Crystal  Space group  Method  Saturation magnetization [T]  Spin polarization at the Fermi level [%]
Hf$_{2}$Fe$_{5}$B$_{4}$ (hafnium iron boride)  No. 69  DFT (r2SCAN)  0.28  -16
CsCr(PO4)2  P-3  r2SCAN+U  0.064  100